DFT results

Crystal  Space group  Case  Functional  H₂O adsorption energy ΔE_ads in the molecular state from r2SCAN [eV]
eta-Hf₃N₂  -  (01-15) slab  r2SCAN meta-GGA  -0.87
Ta₄Ru  I4/m, #87  (310) slab  r2SCAN meta-GGA  -0.86
RhInSb  F-43m, #216  (110) slab  r2SCAN meta-GGA  -0.38
Pd₃B  Pnma, #62  (001) slab  r2SCAN meta-GGA  -0.50
rock-salt NdTe  -  (100) slab  r2SCAN meta-GGA  -0.70
Ti5SiSb2  I4/mcm  (100) surface  r2SCAN meta-GGA  -1.17
Co4Pd5  I4/mmm  (301) surface  r2SCAN meta-GGA  -0.57
TiMo2B2  P4/mbm  (201) surface  r2SCAN meta-GGA  -0.96
DyRhGa₅  P4/mmm, #123  (112) slab  r2SCAN meta-GGA  -0.87
FeCoSi₂  P2₁, #4  (100) slab  r2SCAN meta-GGA  -0.65
Nb7Ru6B8  P6/m  (12-31) surface  r2SCAN meta-GGA  -1.03
Fe₃InSn₂  P6/mmm, #191  (0001) slab  r2SCAN meta-GGA  -0.39